Simulation summary

compound; space group; system; theory; remark; electron affinity [eV]
rutile MgF2; #136; (100) facet, t_film = 11.6 Å; LDA; -; 3.5
Al2BN3; -; freestanding sheet; PW91; -; 2.1
GeSi2N4; #11; (010) facet, t_film = 7.4 Å; PBE; -; 4.7
ordered Cd0.5Zn0.5Se0.5Te0.5; #160; (11-20) facet, t_film = 8.6 Å; HSE06@PBE; -; 3.7
SrH2; -; (111) surface slab, approximately 10 Å thick, with Cl on the outermost H sites; PBE; -; 4.3
strontiofluorite (SrF2); -; (111) facet, t_film = 6.6 Å; PBEsol; -; 1.3
ordered AlP0.75As0.25; #8; (010) facet, t_film = 3.9 Å; HSE06@PBE; -; 3.4
GeBiSbSe4; #160; freestanding sheet, 1-layer slab; HSE06; doubtful; 4.8
PtNa2C2; #164; (11-20) facet, t_film = 6.8 Å; PBE; -; 3.6
Bi2O2Se; #139; (101) facet, t_film = 11.1 Å; revPBE+D3(BJ); -; 2.9
zinc blende Sn0.5Ge0.5; -; (110) facet, 4.3 Å layer with hydrogen surface passivation; PBEsol; -; 3.4
ordered PbS0.2Se0.4Te0.4; #160; (010) facet, t_film = 8.8 Å; PBE; -; 3.7
ordered Ga0.4Al0.6P; #8; (010) facet, t_film = 7.7 Å; LDA; -; 4.5
MgSbS3; -; freestanding sheet; r²SCAN; -; 4.8
Sn2Ge3Se2Te3; Cm; (010) surface, 4.2 Å film; PBE; -; 3.8
SnZnPAs; #9; (010) facet, t_film = 4.1 Å; HSE03; -; 4.1